Computed values

compound	space group	system	method	remark	result
NbZr2O6	P-3m1, #164	+0.5% (11-20) biaxial strain	PBE	-	electronic density of states near the Fermi level (within about 0.2 eV) 0.668 states/eV per atom; elastic strain energy 0.451 meV/atom; mean biaxial stress (tension positive) 1.663 GPa
RuIrO4	Cmmm, #65	-	PBEsol	-	electronic density of states near the Fermi level (within about 0.2 eV) 0.465 states/eV per atom
MoReSe4	P-6m2, #187	pressurized to 1.5 GPa	PBE+D3(BJ)	-	electronic density of states near the Fermi level (within about 0.2 eV) 0.521 states/eV per atom
Fe3Pt2Ni3	Pmmm, #47	+0.5% (010) biaxial strain	PBE	-	electronic density of states near the Fermi level (within about 0.2 eV) 0.649 states/eV per atom; spin polarization around the Fermi energy -47.05 %; largest atomic spin magnetic moment 2.950 μ_B
TiAl	P4/nmm	-1% uniaxial strain along [100]	PBEsol	-	electronic density of states near the Fermi level (within about 0.2 eV) 0.915 states/eV per atom; avg. Fermi velocity v_F 2.682 10⁵ m/s; elastic strain energy 0.976 meV/atom; uniaxial stress (tension positive) -1.760 GPa
SrFe2ZrO6	P4/mmm, #123	-	r2SCAN	-	electronic density of states near the Fermi level (within about 0.2 eV) 0.450 states/eV per atom; spin polarization around the Fermi energy -51.24 %; largest atomic spin magnetic moment 2.745 μ_B
perovskite NaMoO3	-	-	PBEsol	doubtful	electronic density of states near the Fermi level (within about 0.2 eV) 0.209 states/eV per atom; energy difference ΔE with respect to the R-3c phase 7.23 meV/atom
BaCrSTe	Pmm2, #25	-	WC	-	electronic density of states near the Fermi level (within about 0.2 eV) 0.313 states/eV per atom; spin polarization around the Fermi energy 100 %; largest atomic spin magnetic moment 3.674 μ_B
MgFeO3	R-3, #148	-	PBEsol	-	electronic density of states near the Fermi level (within about 0.2 eV) 0.558 states/eV per atom; spin polarization around the Fermi energy -100 %; largest atomic spin magnetic moment 1.583 μ_B
HfZr2TiN4	C2/m, #12	+2% [001] uniaxial strain, lateral dimensions fixed	vdW-DF-cx	-	electronic density of states near the Fermi level (within about 0.2 eV) 0.378 states/eV per atom
Pt3PdGeSi3	Pm, #6	pressurized to 16 GPa	optB88-vdW	-	electronic density of states near the Fermi level (within about 0.2 eV) 0.230 states/eV per atom
Li2AgNbO4	P-6m2	at 8 GPa	PBEsol	-	electronic density of states near the Fermi level (within about 0.2 eV) 0.180 states/eV per atom
Mo6IrAu	Pm-3, #200	+2% (110) biaxial strain	r2SCAN	-	electronic density of states near the Fermi level (within about 0.2 eV) 1.006 states/eV per atom
ω-zirconium	-	-	LDA (VWN)	-	electronic density of states near the Fermi level (within about 0.2 eV) 1.047 states/eV per atom; avg. Fermi velocity v_F 3.214 10⁵ m/s
VCoB2	I-4m2, #119	pressurized to 7.5 GPa	optB88-vdW	-	electronic density of states near the Fermi level (within about 0.2 eV) 0.489 states/eV per atom
Ru3NiSi4	Pm, #6	-	PBEsol+SOC	-	electronic density of states near the Fermi level (within about 0.2 eV) 0.424 states/eV per atom